{"formula": "Ta4InC2As", "sg": "P-6m2", "case": "neutral In vacancy (VIn), 32 atoms per supercell, pure elements as reference", "xc": "PBEsol", "formation energy E_f [eV]": 2.26}